| Crystal | System | Theory | Remark | Result |
|---|---|---|---|---|
| amorphous SiO2 with 4.1×10¹⁴ OH/cm² | reaction O-H* + HfCl4 → O-HfCl3* + HCl at a full inhibitor layer of benzoic acid (bound by PhCOOH + OH* → C7H5O2* + H2O; 3.4 per nm²), less one molecule per cell,, 1.45 nm² surface unit cell, gas-phase pressure of 10 Pa | transition-state theory on rev-vdW-DF2//r2SCAN+rVV10 | not checked against measurements; one patch of a glass that a learned potential made; the slab has a lower form; with estimated vibrations | Arrhenius parameter Ea for the rate constant from the adsorbed state at 250 °C 1.13 eV; log10[k(250 °C)/s⁻¹] for the adsorbed precursor state reacting 2.2; log10 of the backward rate constant (s⁻¹) at 250 °C 12.3; log10 of the reaction probability per surface collision at 250 °C -3.3 |
| W(110) + (2×1)-O(3-fold hollow) at θ = 1/2 | reaction Ru(EtCp)2 → C14H17Ru* + H* (by C-H scission, on the surface's metal atoms; Ru(EtCp)2 = bis(ethylcyclopentadienyl)ruthenium) at a full inhibitor layer of (dimethylamino)trimethylsilane (bound by SiMe3(NMe2) → SiC3H9* + C2H6N*; 1.2 per nm²), 1.70 nm² surface unit cell, gas-phase pressure of 10 Pa | transition-state theory on optB88-vdW//r2SCAN+rVV10 | not checked against measurements; with estimated vibrations | Arrhenius parameter Ea for the rate constant from the adsorbed state at 250 °C 1.50 eV; log10[k(250 °C)/s⁻¹] for the adsorbed precursor state reacting -1.0; log10 of the backward rate constant (s⁻¹) at 250 °C 6.6; log10 of the reaction probability per surface collision at 250 °C -7.8 |
| hydroxylated monoclinic HfO2(-111), with 2.3 terminal OH and 2.3 bridging OH per nm² | reaction O-[C3H9Si]* + HfCl4 → O-HfCl3* + [C3H9Si]Cl at a full inhibitor layer of (dimethylamino)trimethylsilane (bound by SiMe3(NMe2) + H* → SiC3H9* + C2H7N; 3.1 per nm²), 1.31 nm² cell, gas at 10 Pa | transition-state theory on r2SCAN+rVV10 | not checked against measurements; a higher saddle may lie on the way; with estimated vibrations | Arrhenius parameter Ea for the rate constant from the adsorbed state at 250 °C 2.38 eV; log10 of the first-order pre-exponential factor for reaction of the adsorbed species in s⁻¹ at 250 °C 11.2; log10[k(250 °C)/s⁻¹] for the adsorbed precursor state reacting -11.8; log10 of the reaction probability per surface collision at 250 °C -26.0 |
| clean (111) facet of Rh | reaction [C4H9S]* + MoCl5 → Cl* + [C4H9S]MoCl4 at a full inhibitor layer of butanethiol (bound by BuSH → C4H9S* + ½ H2; 7.0 per nm²), 0.99 nm² surface unit cell, gas-phase pressure of 10 Pa | transition-state theory on r2SCAN+rVV10 | not checked against measurements; a surface atom is drawn up, over an unknown barrier; an inhibitor lifts off the surface, over an unknown barrier; from a constrained structure, not a true saddle; r2SCAN+rVV10's magnetism here may be an artefact; the adsorbed precursor is ionized, so this holds only at about one per cell; with estimated vibrations | Arrhenius parameter Ea for the rate constant from the adsorbed state at 400 °C 3.96 eV; log10 of the first-order pre-exponential factor for reaction of the adsorbed species in s⁻¹ at 400 °C 11.6; log10[k(400 °C)/s⁻¹] for the adsorbed precursor state reacting -18.0 |
| bare Ru(0001) | reaction HfCp2Me2 → C12H15Hf* + H* (by C-H scission; HfCp2Me2 = bis(cyclopentadienyl)dimethylhafnium) at a full inhibitor layer of butanethiol (bound by BuSH → C4H9S* + ½ H2; 5.7 per nm²), less one molecule per cell,, 1.57 nm² cell, gas at 10 Pa | transition-state theory on optB88-vdW//r2SCAN+rVV10 | not checked against measurements; an unconfirmed saddle; the inhibitors move aside, over an unknown barrier; with estimated vibrations | Arrhenius parameter Ea for the rate constant from the adsorbed state at 250 °C 1.88 eV; log10[k(250 °C)/s⁻¹] for the adsorbed precursor state reacting -7.5; log10 of the backward rate constant (s⁻¹) at 250 °C 5.3; log10 of the reaction probability per surface collision at 250 °C -17.8 |
| clean (111) facet of Cu | reaction SiH(NMe2)3 → Si(NMe2)3* + H* (SiH(NMe2)3 = tris(dimethylamino)silane) at a full inhibitor layer of butanethiol (bound by BuSH → C4H9S* + ½ H2; 6.1 per nm²), less one molecule per cell,, 1.48 nm² surface unit cell, gas-phase pressure of 10 Pa | transition-state theory on r2SCAN+rVV10 | not checked against measurements; a surface atom is drawn up, over an unknown barrier; from a constrained structure, not a true saddle; with estimated vibrations | Arrhenius parameter Ea for the rate constant from the adsorbed state at 250 °C 3.28 eV; log10 of the first-order pre-exponential factor for reaction of the adsorbed species in s⁻¹ at 250 °C 12.1; log10[k(250 °C)/s⁻¹] for the adsorbed precursor state reacting -19.5; log10 of the reaction probability per surface collision at 250 °C -34.1 |
| TiN(111) fully covered by NH groups sitting where the next N atoms would be | reaction Ru(tmm)(CO)3 → Ru(tmm)(CO)2* + CO (Ru(tmm)(CO)3 = tricarbonyl(trimethylenemethane)ruthenium), 0.93 nm² surface unit cell, gas-phase pressure of 10 Pa | transition-state theory on rev-vdW-DF2//r2SCAN+rVV10 | this method missed its lab check on sticking probabilities | Arrhenius parameter Ea for the rate constant from the adsorbed state at 250 °C 1.64 eV; log10[k(250 °C)/s⁻¹] for the adsorbed precursor state reacting -1.6; log10 of the reaction probability per surface collision at 250 °C -15.6 |
| clean amorphous Al2O3 | reaction Ru(tmm)(CO)3 → Ru(tmm)(CO)2* + CO (Ru(tmm)(CO)3 = tricarbonyl(trimethylenemethane)ruthenium) at a full inhibitor layer of aniline (bound by aniline → C6H6N* + H*; 2.7 per nm²), less one molecule per cell,, 1.11 nm² surface unit cell, gas-phase pressure of 10 Pa | transition-state theory on rev-vdW-DF2//r2SCAN+rVV10 | not checked against measurements; an unconfirmed saddle; one patch of a glass that a learned potential made; with estimated vibrations | Arrhenius parameter Ea for the rate constant from the adsorbed state at 250 °C 2.09 eV; log10[k(250 °C)/s⁻¹] for the adsorbed precursor state reacting -6.0; log10 of the backward rate constant (s⁻¹) at 250 °C 12.3; log10 of the reaction probability per surface collision at 250 °C -16.4 |
| clean (110) facet of Mo | reaction [C7H15F3NSi]* + MoCl5 → Cl* + [C7H15F3NSi]MoCl4* at a full inhibitor layer of (dimethylamino)dimethyl(3,3,3-trifluoropropyl)silane (bound by SiMe2(C2H4CF3)(NMe2) → SiC7H15NF3* + ½ H2; 2.0 per nm²), 1.54 nm² surface unit cell, gas-phase pressure of 10 Pa | transition-state theory on r2SCAN+rVV10 | not checked against measurements; from a constrained structure, not a true saddle; the adsorbed precursor is ionized, so this holds only at about one per cell; the top may be a constrained point on the way into the layer; with estimated vibrations | Arrhenius parameter Ea for the rate constant from the adsorbed state at 400 °C 0.64 eV; log10 of the first-order pre-exponential factor for reaction of the adsorbed species in s⁻¹ at 400 °C 12.2; log10[k(400 °C)/s⁻¹] for the adsorbed precursor state reacting 7.4 |
| β-Si3N4(0001) with 6.0 OH/nm² and 6.0 NH/nm² | reaction O-H* + Ru(C6H6)(chd) → O-Ru(C6H6)(chd·H)* (Ru(C6H6)(chd) = (benzene)(1,3-cyclohexadiene)ruthenium), 1.50 nm² surface unit cell, gas-phase pressure of 10 Pa | transition-state theory on optB88-vdW//r2SCAN+rVV10 | r2SCAN+rVV10 missed its lab check on sticking probabilities; a lower path may exist; the saddle may be that of another motion; the slab has a lower form | Arrhenius parameter Ea for the rate constant from the adsorbed state at 250 °C 0.73 eV; log10[k(250 °C)/s⁻¹] for the adsorbed precursor state reacting 5.5; log10 of the backward rate constant (s⁻¹) at 250 °C 11.7; log10 of the site-normalized forward reaction rate in s⁻¹ at 250 °C, treating the reaction as irreversible -1.3 |
| wurtzite-structure (B4) CoO(0001) with 5.7 bridging OH per nm², standing in for the native oxide of cobalt | reaction HfCl4 → HfCl3* + Cl* at a full inhibitor layer of (dimethylamino)trimethylsilane (bound by SiMe3(NMe2) + H* → SiC3H9* + C2H7N; 2.8 per nm²), less one molecule per cell,, 1.40 nm² surface unit cell, gas-phase pressure of 10 Pa | transition-state theory on HSE06-D3(BJ)//r2SCAN+rVV10 | not checked against measurements; with estimated vibrations | Arrhenius parameter Ea for the rate constant from the adsorbed state at 250 °C 0.24 eV; log10[k(250 °C)/s⁻¹] for the adsorbed precursor state reacting 10.8; log10 of the backward rate constant (s⁻¹) at 250 °C 8.7; log10 of the site-normalized forward reaction rate in s⁻¹ at 250 °C, treating the reaction as irreversible 4.1 |
| bare Ir(111) | reaction Hf(NMe2)4 → C8H23HfN4* + H* (by C-H scission; Hf(NMe2)4 = tetrakis(dimethylamido)hafnium), 1.02 nm² cell, gas at 10 Pa | transition-state theory on rev-vdW-DF2//r2SCAN+rVV10 | this method missed its lab check on sticking probabilities; crowded by its periodic images | Arrhenius parameter Ea for the rate constant from the adsorbed state at 250 °C 0.69 eV; log10[k(250 °C)/s⁻¹] for the adsorbed precursor state reacting 6.0; log10 of the backward rate constant (s⁻¹) at 250 °C 3.6; log10 of the reaction probability per surface collision at 250 °C 0.0 |
| amorphous Ta2O5 (4.7 OH per nm²) after chemisorption of (ethylcyclopentadienyl)(pyrrolyl)ruthenium as O-Ru(EtCp)* at O-H* sites with release of pyrrole | reaction Ru(EtCp)* + H2 → RuH* + EtCpH, 1.27 nm² surface unit cell, gas-phase pressure of 10 Pa | transition-state theory on optB88-vdW//r2SCAN+rVV10 | not checked against measurements; a lower path may exist; one patch of a glass that a learned potential made; the slab has a lower form | Arrhenius parameter Ea for the rate constant from the adsorbed state at 250 °C 1.22 eV; log10[k(250 °C)/s⁻¹] for the adsorbed precursor state reacting 0.8; log10 of the backward rate constant (s⁻¹) at 250 °C 4.2; log10 of the site-normalized forward reaction rate in s⁻¹ at 250 °C, treating the reaction as irreversible -7.4 |
| a-MoO3 (4.1 OH nm⁻²), modelling the native oxide of molybdenum, bearing the surface product of O-H* + MoF6 → O-MoF5* + HF | reaction MoF5* + H2 → MoHF4* + HF, 1.46 nm² surface unit cell, gas-phase pressure of 10 Pa | transition-state theory on r2SCAN+rVV10 | not checked against measurements; from a constrained structure, not a true saddle; one patch of a glass that a learned potential made; the precursor's own reaction is doubtful; with estimated vibrations | Arrhenius parameter Ea for the rate constant from the adsorbed state at 250 °C 1.45 eV; log10 of the first-order pre-exponential factor for reaction of the adsorbed species in s⁻¹ at 250 °C 11.5; log10[k(250 °C)/s⁻¹] for the adsorbed precursor state reacting -2.5; log10 of the reaction probability per surface collision at 250 °C -15.2 |
| H–Si(110) (every top-layer Si singly H-terminated) | reaction Si-H* + Hf(MeCp)2Me(OMe) → Si-Hf(MeCp)2(OMe)* + CH4 (Hf(MeCp)2Me(OMe) = methoxo(methyl)bis(methylcyclopentadienyl)hafnium), 1.25 nm² surface unit cell, gas-phase pressure of 10 Pa | transition-state theory on rev-vdW-DF2//r2SCAN+rVV10 | this method missed its lab check on sticking probabilities | Arrhenius parameter Ea for the rate constant from the adsorbed state at 250 °C 1.41 eV; log10[k(250 °C)/s⁻¹] for the adsorbed precursor state reacting -1.8; log10 of the backward rate constant (s⁻¹) at 250 °C -2.5; log10 of the reaction probability per surface collision at 250 °C -15.4 |
| clean (0001) facet of Co | reaction HfCp2Cl2 → C10H9Cl2Hf* + H* (by C-H scission; HfCp2Cl2 = dichlorobis(cyclopentadienyl)hafnium), 0.84 nm² surface unit cell, gas-phase pressure of 10 Pa | transition-state theory on r2SCAN+rVV10 | this method missed its lab check on sticking probabilities; crowded by its periodic images; the adsorbed molecule has a nearly broken bond; with estimated vibrations | Arrhenius parameter Ea for the rate constant from the adsorbed state at 250 °C 0.62 eV; log10 of the first-order pre-exponential factor for reaction of the adsorbed species in s⁻¹ at 250 °C 12.0; log10[k(250 °C)/s⁻¹] for the adsorbed precursor state reacting 6.1 |
| amorphous InGaZnO4 with 6.9×10¹⁴ OH/cm² | reaction O-H* + Hf(OtBu)4 → O-Hf(OtBu)3* + tBuOH (Hf(OtBu)4 = tetrakis(tert-butoxo)hafnium), 2.33 nm² surface unit cell, gas-phase pressure of 10 Pa | transition-state theory on ωB97M-V//r2SCAN+rVV10 | r2SCAN+rVV10 missed its lab check on sticking probabilities; includes a rearrangement of the surface; one patch of a glass that a learned potential made; the adsorbed molecule has a nearly broken bond; the slab has a lower form | Arrhenius parameter Ea for the rate constant from the adsorbed state at 250 °C 0.25 eV; log10[k(250 °C)/s⁻¹] for the adsorbed precursor state reacting 9.3 |